Formula; Symmetry; System; Theory; Remark; Result
GaN; -; complex formed by Mn incorporated on the Ga sublattice and S incorporated on the N sublattice, net spin 4 μB at charge +1 and 5 μB at charge 0, in a metastable form at charge +1; r2SCAN + one-dimensional multiphonon theory with HSE06 coupling; "the carrier changes its orbital on the way; from an extrapolated curve; such values missed their lab check badly, and real capture can be far faster"; direct multiphonon capture cross-section at 300 K (hole capture at charge 0) 5.7e-15 cm²
hexagonal La2O3; P-3m1; Sn incorporated on the La sublattice, net spin 0 μB at charge +1 and 1 μB at charge 0, in a metastable form at charge 0; HSE06 + one-dimensional multiphonon theory; "one charge is never the lowest (negative U); the carrier changes its orbital on the way; one vibration describes it poorly; the host also self-traps holes; other routes probably dominate; such values missed their lab check badly, and real capture can be far faster"; "direct multiphonon capture cross-section at 300 K (hole capture at charge 0) 7.7e-24 cm²; direct multiphonon capture cross-section at 450 K (hole capture at charge 0) 7.6e-23 cm²; direct multiphonon capture coefficient at 300 K (hole capture at charge 0) 6e-17 cm³/s; activation energy of the capture cross-section near 300 K (hole capture at charge 0) 0.13 eV"
θ-Al2O3; -; N incorporated on the O sublattice, on the O site with 4 Al neighbours at a mean 1.93 Å, net spin 1 μB at charge 0 and 0 μB at charge -1, in a metastable form at charge 0; HISS + one-dimensional multiphonon theory with HSE06 coupling; "from an extrapolated curve; near or past the s-wave limit, so it only shows fast capture; such values missed their lab check badly, and real capture can be far faster"; direct multiphonon capture cross-section at 300 K (hole capture at charge -1) 1.3e-14 cm²
rutile SnO2; -; Cd incorporated on the Sn sublattice, net spin 2 μB at charge 0 and 1 μB at charge -1; r2SCAN + one-dimensional multiphonon theory with HSE06 coupling; "the carrier changes its orbital on the way; from an extrapolated curve; other routes probably dominate; such values missed their lab check badly, and real capture can be far faster"; direct multiphonon capture cross-section at 300 K (electron capture at charge 0) 3e-19 cm²
4H-SiC; -; complex formed by Ge incorporated on the Si sublattice and S incorporated on the C sublattice, on the hexagonal site of C and the hexagonal site of Si, net spin 1 μB at charge +1 and 0 μB at charge 0; HSE06 + one-dimensional multiphonon theory; "the pair isn't bound at some charges; from an extrapolated curve; near or past the s-wave limit, so it only shows fast capture; such values missed their lab check badly, and real capture can be far faster"; "direct multiphonon capture cross-section at 300 K (electron capture at charge +1) 3.3e-13 cm²; direct multiphonon capture cross-section at 150 K (electron capture at charge +1) 6.6e-13 cm²; direct multiphonon capture cross-section at 450 K (electron capture at charge +1) 2.2e-13 cm²; direct multiphonon capture coefficient at 300 K (electron capture at charge +1) 6.6e-06 cm³/s; activation energy of the capture cross-section near 300 K (electron capture at charge +1) -0.03 eV"
zinc-blende GaAs; F-43m; Ta on Ga's site, net spin 0 μB at charge +2 and 1 μB at charge +1; HSE06 + one-dimensional multiphonon theory; "other routes probably dominate; such values missed their lab check badly, and real capture can be far faster"; "direct multiphonon capture cross-section at 300 K (hole capture at charge +1) 7.6e-19 cm²; direct multiphonon capture cross-section at 150 K (hole capture at charge +1) 5.6e-19 cm²; direct multiphonon capture cross-section at 450 K (hole capture at charge +1) 7.8e-19 cm²; direct multiphonon capture coefficient at 300 K (hole capture at charge +1) 1.2e-11 cm³/s; activation energy of the capture cross-section near 300 K (hole capture at charge +1) 0.00 eV"
beta-Ga2O3; C2/m; complex formed by H at an interstitial site and interstitial O, net spin 1 μB at charge 0 and 0 μB at charge -1, in a metastable form at charge -1; HISS + one-dimensional multiphonon theory with HSE06 coupling; "one charge is never the lowest (negative U); depends on where the coupling is taken; such values missed their lab check badly, and real capture can be far faster"; direct multiphonon capture cross-section at 300 K (electron capture at charge 0) 3.9e-16 cm²
Si; -; complex formed by substitutional Ge and N at an interstitial site, net spin 1 μB at charge 0 and 0 μB at charge -1, in a metastable form at charge -1; HISS + one-dimensional multiphonon theory with HSE06 coupling; such values missed their lab check badly, and real capture can be far faster; direct multiphonon capture cross-section at 300 K (electron capture at charge 0) 1.1e-14 cm²